First-principles data

| compound | symmetry | case | theory | remark | result |
|---|---|---|---|---|---|
| tetragonal Al3BN2P2 | P-4m2, tetragonal | (001)-plane biaxial strain: +0.8% | optB88-vdW | - | elastic strain energy 1.143 meV/atom; mean in-plane normal stress in the tension-positive convention 1.787 GPa |
| HgZn5S4Te2 | R3 | +4.5% shear strain between [11-20] and [0001] | Stillinger-Weber (force field) | - | elastic strain energy 4.171 meV/atom; σ_shear 1.239 GPa |
| rhombohedral ordered Hg0.4Zn0.6S | R3m, rhombohedral | +2% strain applied along the [11-20] axis | r2SCAN | - | elastic strain energy 1.704 meV/atom; σ_uniaxial (tensile > 0) 1.236 GPa |
| tetragonal Fe4HfSi3 | P4/mmm, tetragonal | (001)-plane biaxial strain: -3% | optB88-vdW | - | elastic strain energy 26.58 meV/atom; mean in-plane normal stress in the tension-positive convention -11.50 GPa |
| hcp Ru | P63/mmc | +3% uniaxial strain along [0001], other dimensions held | GFN1-xTB (tight binding) | - | elastic strain energy 17.56 meV/atom; σ_uniaxial (tensile > 0) 11.83 GPa |
| monoclinic ordered ZnS0.25Se0.75 | Cm, monoclinic | (001)-plane biaxial strain: -1% | Stillinger-Weber (force field) | - | elastic strain energy 1.582 meV/atom; mean in-plane normal stress in the tension-positive convention -1.162 GPa |
| BaSiN2 | I-42d | +2.4% biaxial strain in the (110) plane, other dimensions held | r2SCAN | - | elastic strain energy 15.14 meV/atom; mean in-plane normal stress in the tension-positive convention 6.657 GPa |
| tetragonal AgGaGeSe4 | I-4, tetragonal | +2.4% strain applied along the [100] axis | r2SCAN+D3(BJ)-ATM | - | elastic strain energy 1.488 meV/atom; σ_uniaxial (tensile > 0) 0.802 GPa |
| monoclinic ordered Zr0.5Ti0.5O2 | C2, monoclinic | (001)-plane biaxial strain: +3% | PET-MAD-S 1.6 (machine-learned potential) | - | elastic strain energy 14.85 meV/atom; mean in-plane normal stress in the tension-positive convention 5.954 GPa |
| rhombohedral ordered Mg0.25Hg0.75S0.5Te0.5 | R3m, rhombohedral | +2% (0001) biaxial strain, out-of-plane dimension fixed | PBEsol | - | elastic strain energy 7.259 meV/atom; mean in-plane normal stress in the tension-positive convention 1.889 GPa |
| trigonal RbAg3Te2 | P-3m1, trigonal | (0001)-plane biaxial strain: +1.6% | MACE-MPA-0 (machine-learned potential) | doubtful: it relaxed to a cell whose proportions differ from the given one's by over 8% | elastic strain energy 1.166 meV/atom; mean in-plane normal stress in the tension-positive convention 0.295 GPa |
| tetragonal InAl2NAs2 | I-4m2, tetragonal | (001)-plane biaxial strain: +2% | MS2 | - | elastic strain energy 6.108 meV/atom; mean in-plane normal stress in the tension-positive convention 2.639 GPa |
| antifluorite Li2Te | Fm-3m, cubic | (001)-plane biaxial strain: -1.5% | PBEsol | - | elastic strain energy 1.697 meV/atom; mean in-plane normal stress in the tension-positive convention -0.825 GPa |
| monoclinic Ca2SnF8 | C2/m, monoclinic | +1.5% [010]/[001] shear strain | PBEsol | - | elastic strain energy 0.149 meV/atom; σ_shear 0.230 GPa |
| orthorhombic CaO2 | Pna2_1, orthorhombic | -3% (001) biaxial strain, out-of-plane dimension fixed | vdW-DF-cx | - | elastic strain energy 17.58 meV/atom; mean in-plane normal stress in the tension-positive convention -7.590 GPa |
| orthorhombic Ga2AlP2As | Imm2, orthorhombic | (010)-plane biaxial strain: +1% | PET-OMAD-S (machine-learned potential) | - | elastic strain energy 2.030 meV/atom; mean in-plane normal stress in the tension-positive convention 1.524 GPa |
| tetragonal SiO2 | I-42d, tetragonal | uniaxial strain ∥ [110]: +3%, transverse dimensions constant | SCAN+rVV10 | - | elastic strain energy 2.018 meV/atom; σ_uniaxial (tensile > 0) 1.647 GPa |
| tetragonal Ga2Se2Te | I4_1md, tetragonal | -1% strain applied along the [001] axis | PBEsol | - | elastic strain energy 0.326 meV/atom; σ_uniaxial (tensile > 0) -0.371 GPa |
| cubic ScNiAs | F-43m, cubic | (001)-plane biaxial strain: -1.5% | PET-OMat-S (machine-learned potential) | - | elastic strain energy 5.512 meV/atom; mean in-plane normal stress in the tension-positive convention -3.650 GPa |
| tetragonal MgGeP2 | I-42d, tetragonal | (100)-plane biaxial strain: -2% | r2SCAN+D3(BJ)-ATM | - | elastic strain energy 5.971 meV/atom; mean in-plane normal stress in the tension-positive convention -2.239 GPa |
| GeBi4Te7 | P-3m1 | -1.6% uniaxial strain along [11-20] | GFN1-xTB (tight binding) | - | elastic strain energy 0.846 meV/atom; σ_uniaxial (tensile > 0) -0.608 GPa |
| α-GeTe | R3m, rhombohedral | (10-10)-plane biaxial strain: -2.4% | PBEsol | - | elastic strain energy 4.750 meV/atom; mean in-plane normal stress in the tension-positive convention -1.597 GPa |
| orthorhombic SnO2 | Pbca, orthorhombic | (001)-plane biaxial strain: +1.5% | CAM-B3LYP | - | elastic strain energy 5.220 meV/atom; mean in-plane normal stress in the tension-positive convention 4.846 GPa |
| monoclinic PbCd2ZnSe4 | Pm, monoclinic | (001)-plane biaxial strain: +1.2% | r2SCAN | - | elastic strain energy 1.316 meV/atom; mean in-plane normal stress in the tension-positive convention 0.596 GPa |
| orthorhombic Cs2H2FCl3 | Fmm2, orthorhombic | -1.2% strain applied along the [100] axis | PET-OMat-S (machine-learned potential) | - | elastic strain energy 0.161 meV/atom; σ_uniaxial (tensile > 0) -0.151 GPa |
| CaZn7O8 | P3m1 | +2.25% biaxial strain in the (10-10) plane | r2SCAN | - | elastic strain energy 6.179 meV/atom; mean in-plane normal stress in the tension-positive convention 3.582 GPa |
| rhombohedral RbLi2SbBr6 | R-3, rhombohedral | (0001)-plane biaxial strain: +0.8% | MS2 | - | elastic strain energy 0.426 meV/atom; mean in-plane normal stress in the tension-positive convention 0.266 GPa |
| rhombohedral ordered SnSe0.5S1.5 | R-3m, rhombohedral | (0001)-plane biaxial strain: -1.2% | SCAN+rVV10 | - | elastic strain energy 2.331 meV/atom; mean in-plane normal stress in the tension-positive convention -1.243 GPa |
| orthorhombic Ta2O5 | Cmmm, orthorhombic | (010)-plane biaxial strain: +2.4% | SevenNet-l3i5 (machine-learned potential) | - | elastic strain energy 23.27 meV/atom; mean in-plane normal stress in the tension-positive convention 10.60 GPa |
| trigonal K3Ta2BiO9 | P-3m1, trigonal | +2.25% (0001) biaxial strain, out-of-plane dimension fixed | PBEsol | doubtful: two programs disagree under PBEsol | elastic strain energy 15.50 meV/atom |
| tetragonal ordered YSc0.5In0.5N2 | P4mm, tetragonal | (001)-plane biaxial strain: +2% | PET-MAD-S 1.6 (machine-learned potential) | - | elastic strain energy 10.18 meV/atom; mean in-plane normal stress in the tension-positive convention 5.797 GPa |
| cubic ordered Sc3Si0.5Ge0.5C | Fm-3m, cubic | (001)-plane biaxial strain: +1.6% | SevenNet-0 (machine-learned potential) | - | elastic strain energy 4.723 meV/atom; mean in-plane normal stress in the tension-positive convention 2.628 GPa |